Task: estimate the GGA-PBEsol result for Mn$_{2}$CuAl [No. 47].
Answer: density of states within about 0.2 eV of the Fermi level 0.804 states/eV per atom, mean Fermi velocity 3.146 10⁵ m/s, spin polarisation near the Fermi level -35.93 % and largest spin moment on one atom 2.628 μB

Task: estimate the GGA-PBE result for delta′-LiAl$_{3}$ [No. 221] (-0.75% uniaxial strain along [111]).
Answer: density of states within about 0.2 eV of the Fermi level 0.315 states/eV per atom and mean Fermi velocity 11.93 10⁵ m/s

Task: estimate the GGA-PBEsol result for CrBi$_{2}$SnO$_{6}$ [No. 146].
Answer: density of states within about 0.2 eV of the Fermi level 0.236 states/eV per atom, spin polarisation near the Fermi level -19.80 % and largest spin moment on one atom 2.861 μB

Q: What does GGA-PBE give for WReO$_{6}$ [No. 123]?
A: The density of states within about 0.2 eV of the Fermi level is 0.168 states/eV per atom.

Q: What does r²SCAN give for ThSbS [P4/nmm] (on the lattice of ThSbSe) (remark: doubtful)?
A: The density of states within about 0.2 eV of the Fermi level is 0.424 states/eV per atom.

Q: What does GGA-PBEsol give for Pt$_{4}$Mn$_{3}$Al [No. 229] (on the lattice of Ni4Mn3Al)?
A: The density of states within about 0.2 eV of the Fermi level is 1.043 states/eV per atom, the spin polarisation near the Fermi level is -41.42 %, the elastic constant C11 is 221.2 GPa, the elastic constant C12 is 484.0 GPa, the elastic constant C44 is 209.2 GPa and the largest spin moment on one atom is 3.071 μB.

Q: What does GGA-PBE give for a two-dimensional crystal of Fe$_{2}$AsI (+1% uniaxial strain in its plane, at right angles to a shortest lattice vector, other dimensions held)?
A: The density of states within about 0.2 eV of the Fermi level is 0.602 states/eV per atom, the spin polarisation near the Fermi level is -11.03 %, the largest spin moment on one atom is 2.514 μB, the energy relative to the unstrained cell is 0.359 meV/atom and the uniaxial stress, positive in tension is 0.455 N/m.

Task: estimate the GGA-PBE result for WFe$_{2}$B$_{4}$ [No. 71].
Answer: density of states within about 0.2 eV of the Fermi level 0.491 states/eV per atom, spin polarisation near the Fermi level -55.25 % and largest spin moment on one atom 0.655 μB

Task: estimate the LDA result for SnMoO5 [Amm2] (remark: doubtful).
Answer: density of states within about 0.2 eV of the Fermi level 0.130 states/eV per atom

Task: estimate the GGA-PBE result for platinum monosilicide (PtSi) [No. 129].
Answer: density of states within about 0.2 eV of the Fermi level 0.147 states/eV per atom

Q: What does rVV10 give for nickeline (NiAs) [P63/mmc]?
A: The density of states within about 0.2 eV of the Fermi level is 0.590 states/eV per atom and the mean Fermi velocity is 5.353 10⁵ m/s.

Task: estimate the optB88-vdW result for ScHf2Nb [Pmm2] (+1.5% biaxial strain in the (001) plane, other dimensions held).
Answer: density of states within about 0.2 eV of the Fermi level 0.963 states/eV per atom and mean Fermi velocity 2.845 10⁵ m/s